Computed values

| compound | space group | case | theory | result |
|---|---|---|---|---|
| ZrSiSe4 | I41/a | - | SevenNet-l3i5 (machine-learned potential) | V/N 22.9 Å^3/atom |
| Si3CS8 | C2 | - | r2SCAN | bulk modulus 27 GPa |
| Ba₂Ag₃Se₂S₂ | I4/mmm | - | r2SCAN | unit-cell edge length a 4.834 Å; c-axis length 19.41 Å; theoretical density 6.006 g/cc; average nearest-neighbor distance ⟨dNN⟩ 2.755 Å |
| Pb3Hg3S2Te4 | P3m1 | - | vdW-DF3-opt1 | V/N 36.3 Å^3/atom |
| YZnSn intermetallic | P6₃/mmc | -0.5% equibiaxial strain in (0001) | PBEsol | electronic DOS in a window of about ±0.2 eV centered on the Fermi energy 0.448 states/eV per atom; avg. in-plane stress (+ = tension) -0.707 GPa |
| Ag3Cu5 | P2/m | +3% biaxial strain in the (001) plane | PET-OMat-S (machine-learned potential) | energy difference ΔE with respect to the unstrained lattice 4.097 meV atom⁻¹; avg. in-plane stress (+ = tension) 1.377 GPa |
| MgMnAu₂ intermetallic | Fm3̄m | - | LDA | net spin moment 0.97 μB per atom |
| C₁₄H₁₈Au₂Cl₄N₂ | C2/m | +1.5% equibiaxial strain in (001) | HSE06+D3 | calculated minimum direct energy gap 2.804 eV; energy difference ΔE with respect to the unstrained lattice 0.148 meV atom⁻¹; avg. in-plane stress (+ = tension) 0.379 GPa |